Nb3Au (Pm-3n): theory against experiment

Band gap: calculated: OFR2 0.00 eV; BEEF-vdW 0.00 eV; r2SCAN-L 0.00 eV; HSE 0.00 eV; GGA-PBEsol 0.00 eV; revPBE 0.00 eV; vdW-DF-cx 0.00 eV; PBEsol+DMFT 0.00 eV; GGA-PBE 0.00 eV; r2SCAN+SOC 0.00 eV; HSEsol 0.00 eV; LDA 0.00 eV; optB88-vdW 0.00 eV; r²SCAN 0.00 eV | experiment: 0 eV (A15, a metal, no gap)
Lattice constant a: calculated: rVV10 5.279 Å; r²SCAN 5.214 Å; B3LYP 5.271 Å; GGA-PBE 5.233 Å; PBE0 5.207 Å; BEEF-vdW 5.251 Å; LDA 5.139 Å; r2SCAN0 5.202 Å; HSE 5.207 Å; revPBE 5.258 Å; RPBE 5.266 Å; GGA-PBEsol 5.17 Å; r2SCANh 5.214 Å; OFR2 5.197 Å | experiment: 5.203 Å (A15, arc-melted, annealed 1 week at 1400 C); 5.202 Å (A15); 5.21 Å (A15)
Debye temperature: calculated: rev-vdW-DF2 296 K; LDA 314 K; vdW-DF2 247 K; GGA-PBEsol 318.6 K; BEEF-vdW 289 K; HSE 270.1 K; GGA-PBE 297 K; OFR2 305 K; vdW-DF3-opt2 297 K; AM05 316 K; optB86b-vdW 298 K; r2SCANh 330 K; HSEsol 282.7 K; r²SCAN 311.2 K | experiment: 280 K (A15, calorimetric)